## 4.5×10²⁰ cm⁻³ Ge-doped SiC (polytype 3C, F-43m, C-site dopant fraction 0.926%), non-SOC calculation, ordered array of neutral impurities, host at its undoped r2SCAN lattice constants
LAK on r2SCAN geometries results
remark: not checked against measurements
CB velocity ratio (doped/undoped, corrected for zone folding, at the EF expected for 1 e⁻ per dopant): 1
spectral weight of the unfolded conduction band at the level corresponding to one electron per dopant: 95 %
projection of the conduction band onto Ge atoms at the Fermi energy for one electron per dopant atom: 1.1 %
wavefunction weight of the undoped conduction band on the replaced atom, at the nominal Fermi level for one electron per impurity atom: 0.2 %

## Ge(100)-(2×1), with one OH and one H on each dimer, and every OH on the same side of the row, band of the Ge-H stretch of GeH bonded to three Ge (one mode per cell) at the reacting site before the step O-H* + Hf(NMe2)4 → O-Hf(NMe2)3* + HNMe2, 1.3 nm² cell
r2SCAN+rVV10 results
bond length averaged over the stretching bonds: 1.539 angstrom
Cartesian interatomic force constant along the bond: 15.2 eV/Å²

## bare Ru(0001), one impact of a neutral 15 eV Ar atom, incident along the normal, aimed at a point 0.1 Å from the highest Ru atom, on a line that passes 0.10 Å from Ru at the top and 1.48 Å from Ru 2.0 Å below the top, slab at 0 K, depths below the host's highest atom, negative above it
r2SCAN molecular dynamics results
remark: one trajectory, not a mean
projectile kinetic energy at 68.9 fs: 4.66 eV
projectile kinetic energy at 82.5 fs: 4.72 eV

## bare W(110) slab, reaction MoOCl4 → MoOCl3* + Cl* at a full inhibitor layer of acetic acid (bound by AcOH → C2H3O2* + ½ H2; 7.4 per nm²), cell footprint 1.48 nm², gas pressure set to 10 Pa
transition-state theory on optB88-vdW//r2SCAN+rVV10 results
remark: not checked against measurements; each molecule is taken to wait as the bound ion; from a constrained structure, not a true saddle; the inhibitors move aside, over an unknown barrier; the top may be a constrained point on the way into the layer; with estimated vibrations
log10 of the back-reaction rate constant in s⁻¹ at 400 °C: 1.1

## amorphous mixed oxide of indium, gallium and zinc in the atomic proportions 10:1:1, In atom (bonded to 6 O; 3.31 Å from the defect) at an O vacancy holding two H (charge 0; as two H on metals; the missing O was bonded to 4 In; nearest metals In at 2.1 Å, In at 2.2 Å, In at 2.3 Å, In at 2.3 Å and In at 3.4 Å)
HSE06 on r2SCAN geometries results
remark: such values missed their lab check, which had only other elements; a learned potential made the glass; the sign means little, as η is near 1
¹¹⁵In quadrupolar coupling constant C_Q: 137 MHz

## indium(III) phosphide in F-43m, vacant In site at the perfect dislocation of pure screw character, Burgers vector 1/2⟨110⟩, line along ⟨110⟩, core structure: glide set, reconstructed with a double period, one defect per 16.7 Å of line
HSE06 on r2SCAN geometries results
remark: the same calculation in r2SCAN missed its lab check in Si; a neighbour fills the vacancy at the core or in the bulk
segregation energy to the dislocation for charge state +1, sign chosen so that positive means attraction: 1.62 eV

## the gas-phase dissociative electron attachment e⁻ + SnH2Cl → SnHCl + H⁻
r2SCAN-D4//ωB97X-D3(BJ) results
remark: not checked against measurements
thermochemical threshold Eth(0 K): 1.01 eV

## Ge-substituted rutile TiO2 (1 Ge_Ti per 8-f.u. cell), (101) film coherently strained to SnO2, space group P1, axes of the ideal rutile cell
PBEsol results
remark: the same calculation in PBEsol on the r2SCAN+rVV10 structure missed its lab check
clamped-ion permittivity ε∞,a: 5.78
ε∞ along b: 5.79
optical dielectric constant along the c axis: 7.57

## HCOOH on the bare (110) surface of rutile TiO2, coverage 0.87 per nm², reacted: split into CHO2 (on Ti) and H (on O), 1 O-H bond opened
RPBE-D3//r2SCAN+rVV10 results
remark: depends on the slab's thickness; other products may be lower
reactive adsorption energy from the gas (negative if exothermic): -1.55 eV

## one Rh atom on suspended single-layer 1T-PtS2 with a closest-spaced pair of V_S, one per face
rev-vdW-DF2 on r2SCAN+rVV10 geometries results
remark: not checked against measurements; the empty opening is metastable
energy barrier for passing through the monolayer from the landing site: 1.70 eV

## silicon-I, O_i-C_i complex, charge +1, spin 1/2, about Cs symmetry, nucleus: Si with 1 O at 1.77 Å, 1 C at 1.82 Å and 3 Si at 2.32 to 2.59 Å, 1.82 Å from the atom with the most spin, mean of 2 alike
DD-PBE0 on HSE06 geometries results
remark: sensitive to the k-mesh
site spin magnetisation (Voronoi-cell integration): 0.017 electrons

## polar orthorhombic (Pca21) Hf0.5Zr0.5O2 with Ca on 3.12% of the cation sites and compensating vacancies on 1.56% of the O sites, (001) film at -2% biaxial strain, one quasi-random Zr16Hf15CaO63 cell, uniform polarization reversal through the tetragonal structure
PBEsol results
remark: the same calculation in r2SCAN+rVV10 missed its lab check; real films switch at far lower fields
forward intrinsic coercive field (maximum-slope estimate from the switching path): 10.0 MV/cm
intrinsic coercive field from max. dE/dP along the path, backward switching: 8.0 MV/cm